Within rev-vdW-DF2//r²SCAN+rVV10, the reaction Ru(dmbd)(CO)3 → C9H9O3Ru* + H* (by C-H scission; Ru(dmbd)(CO)3 = tricarbonyl(2,3-dimethylbutadiene)ruthenium) at a full inhibitor layer of ethanol (bound by EtOH → C2H5O* + ½ H2; 5.7 per nm²), less one molecule per cell, on Ru (0001), bare (simulation cell cross-section 1.57 nm²) (remark: not checked against measurements; an unconfirmed saddle; the inhibitors move aside, over an unknown barrier) is found to have a transition-state energy (relative to the separated reactants) of 1.25 eV, an activation barrier (from the adsorbed state) of 1.58 eV and a shift of the transition-state energy by the inhibitor (inhibited less uninhibited surface, each at its best site) of 4.43 eV. Within PBEsol on r²SCAN geometries, amorphous Hf41Si11N48 with one Hf atom replaced by Al (avg. over sites) (remark: not checked against measurements; a learned potential made the glass) is found to have a substitution energy (against bulk Al and bulk Hf) of 1.92 eV.